Simulation summary

Within PET-OMat-S (machine-learned potential), CaCuAl4Ge2 (R-3m) is found to have a wavenumber of the lowest-lying optical phonon at the Brillouin zone centre (negative if imaginary) of 71.05 cm-1. Within DFT-HSE06, Ti4Nb5 intermetallic (P-3m1, #164) is found to have a theoretical band gap of 0.0 eV.